Formula  Symmetry  Case  Method  Remark  Result
Bi1 Mn2 Sb1  Pnma, no. 62  double counting: fixed, kelvin: 600  r2SCAN+DMFT at 600 K with a fixed double counting  -  magnetic ions' share of the states at the poorer edge of the gap by DMFT, taken as 0 if there is no gap or a wide band sets it 0.00 %
Ti3NbAs5  C2/m  -  r2SCAN+rVV10  -  density 6.24 g/cm³; energy above competing phases 63 meV/atom; cohesive energy 4.96 eV/atom; states at Fermi level 0.40 per eV per atom
Gd2Si2O7  Pnma  -  r2SCAN  the magnetic order is undecided  net moment 0.00 μB/atom
Ca1 Co2 N2 Na1  P4_2/nnm, no. 134  -  r2SCAN  -  largest atomic moment 1.67 μB; magnetisation 0.00 T; size of the spin polarisation at Fermi level 0.00 %; lead of parallel spins over the best other order -283 meV per magnetic atom
Ag2 Be2 S5 Sn1  Pc, no. 7  -  r2SCAN+rVV10  -  energy of formation -0.65 eV/atom
Cs3SI  Pnma  (110) surface  r2SCAN  -  surface energy 0.14 J/m2
Hf3 N5 Sc1  P-1, no. 2  -  r2SCAN+rVV10  -  energy of formation -2.01 eV/atom
Ge1 Hf2 Ni9  P4/mmm, no. 123  -  PBEsol  -  volume 11.9 Å³/atom
MoMn3AlAs4  Pm  -  r2SCAN+rVV10  -  volume 18.0 Å³/atom
NdAlBi2  P-1  -  r2SCAN+rVV10  -  energy of formation -0.57 eV/atom
K2 Mo3 Na2 O12 V1  Fmmm, no. 69  -  r2SCAN  -  net moment 0.03 μB/atom
Be2 N2 O1 Si1  P6_3mc, no. 186  -  r2SCAN  -  energy of formation -1.89 eV/atom
kyanite (Al2SiO5)  P-1, no. 2  -  HSE06  -  net moment 0.00 μB/atom
Ca1 Cu1 Ge1 Li1 Se4  I-4, no. 82  (001) facet  r2SCAN  -  surface energy 0.36 J/m2
Cd1 Sb2 Sn1  P-4m2, no. 115  (113) facet  r2SCAN+rVV10  -  surface energy 0.59 J/m2
Ba1 K1 La1 O9 Re1 Ti2  P3m1, no. 156  -  r2SCAN+U  -  volume 12.4 Å³/atom